Computed values

V_Os on OsSi(111) (CsCl prototype, Si termination), most stable termination, unreconstructed / DFT (r2SCAN) (remark: not checked against measurements; uses lower magnetic states in which it wasn't relaxed; this ideal face wouldn't be stable in equilibrium) / effective formation energy, measured from the perfectly stoichiometric bulk crystal at 300 °C: 0.41 eV
Al adatom on the Al-terminated (11-1) surface of C2/m CuAl, lowest-energy p(1×1) displacement pattern found for the top atoms, Miller indices for β = 125° / DFT (r2SCAN) (remark: not checked against measurements; its lowest form is Al vacancy plus 2 × Al adatom; a lower form of the defect may exist; this form of the face wouldn't be stable in equilibrium) / effective formation energy, measured from the perfectly stoichiometric bulk crystal at 300 °C: -0.20 eV
single Ca adatom on the Ca-terminated (111) surface of C15-Al2Ca, most stable rearrangement of the surface atoms found with 1×1 periodicity / DFT (r2SCAN) (remark: not checked against measurements; uses lower magnetic states in which it wasn't relaxed; this form of the face wouldn't be stable in equilibrium) / effective formation energy, measured from the perfectly stoichiometric bulk crystal at 300 °C: 1.32 eV
Si adatom on the Si/V-terminated (11-20) surface of C40 VSi2, most stable termination, unreconstructed / DFT-PBEsol (remark: not checked against measurements; this ideal face wouldn't be stable in equilibrium) / effective formation energy, measured from the perfectly stoichiometric bulk crystal at 300 °C: -0.19 eV